Simulation summary

| formula | system | method | remark | result |
|---|---|---|---|---|
| amorphous SiO₂ surface with an OH density of 4.1 nm⁻² | reaction O-H* + Ta(NtBu)(NMe2)3 → O-Ta(NHtBu)(NMe2)3* (Ta(NtBu)(NMe2)3 = (tert-butylimido)tris(dimethylamido)tantalum) at a full inhibitor layer of (dimethylamino)trimethylsilane (bound by SiMe3(NMe2) + H* → SiC3H9* + C2H7N; 2.8 per nm²), 1.45 nm² slab cell, gas phase at 10 Pa | transition-state theory on ωB97M-V//r²SCAN+rVV10 | not checked against measurements; one patch of a glass that a learned potential made; the slab has a lower form; with estimated vibrations | log10 of the rate constant of the reaction from the adsorbed state in s⁻¹ (250 °C) -9.5 |
| clean ruthenium (0001) surface | reaction HfCp(NMe2)3 → Hf(C5H5)(NMe2)2* + NMe2* (HfCp(NMe2)3 = (cyclopentadienyl)tris(dimethylamido)hafnium) at a full inhibitor layer of octylphosphonic acid (bound by OctPO3H2 → PC8H18O3* + ½ H2; 5.7 per nm²), less one molecule per cell,, 1.57 nm² slab cell, gas phase at 10 Pa | transition-state theory on rev-vdW-DF2//r²SCAN+rVV10 | not checked against measurements; a surface atom is drawn up, over an unknown barrier; from a constrained structure, not a true saddle; the reference layer relaxed to a lower form; with estimated vibrations | log10 of the rate constant of the reaction from the adsorbed state in s⁻¹ (250 °C) -69.0 |
| amorphous HfO₂ surface with an OH density of 6.7 nm⁻² | reaction O-[C6H15Si]* + HfCl4 → O-HfCl3* + [C6H15Si]Cl at a full inhibitor layer of butyl(dimethylamino)dimethylsilane (bound by SiMe2(nBu)(NMe2) + H* → SiC6H15* + C2H7N; 2.5 per nm²), 1.19 nm² slab cell, gas phase at 10 Pa | transition-state theory on ωB97M-V//r²SCAN+rVV10 | not checked against measurements; one patch of a glass that a learned potential made; with estimated vibrations | log10 of the rate constant of the reaction from the adsorbed state in s⁻¹ (250 °C) -6.7 |
| TiN (100), bare | reaction [C7H5O2]* + Ru(tmm)(CO)3 → [C7H5O2]Ru(tmm)(CO)2* + CO (Ru(tmm)(CO)3 = tricarbonyl(trimethylenemethane)ruthenium) at a full inhibitor layer of benzoic acid (bound by PhCOOH → C7H5O2* + ½ H2; 5.6 per nm²), 1.78 nm² slab cell, gas phase at 10 Pa | transition-state theory on optB88-vdW//r²SCAN+rVV10 | not checked against measurements; a structure isn't fully relaxed; from a constrained structure, not a true saddle; its electronic state is in doubt; other bonds change too; with estimated vibrations | log10 of the rate constant of the reaction from the adsorbed state in s⁻¹ (250 °C) -142.7 |
| clean tungsten (110) surface | reaction [C4H9S]* + MoO2Br2 → Br* + [C4H9S]MoO2Br at a full inhibitor layer of butanethiol (bound by BuSH → C4H9S* + ½ H2; 6.1 per nm²), 1.48 nm² slab cell, gas phase at 10 Pa | transition-state theory on rev-vdW-DF2//r²SCAN+rVV10 | not checked against measurements; from a constrained structure, not a true saddle; the adsorbed precursor is ionized, so this holds only at about one per cell; the top may be a constrained point on the way into the layer; with estimated vibrations | log10 of the rate constant of the reaction from the adsorbed state in s⁻¹ (400 °C) -12.7 |
| clean copper (111) surface | reaction [C2H3O2]* + Hf(OiPr)4 → OiPr* + [C2H3O2]Hf(OiPr)3* (Hf(OiPr)4 = tetraisopropoxohafnium) at a full inhibitor layer of acetic acid (bound by AcOH → C2H3O2* + ½ H2; 6.7 per nm²), less one molecule per cell,, 1.48 nm² slab cell, gas phase at 10 Pa | transition-state theory on optB88-vdW//r²SCAN+rVV10 | not checked against measurements; an unconfirmed saddle; with estimated vibrations | log10 of the rate constant of the reaction from the adsorbed state in s⁻¹ (250 °C) 4.4 |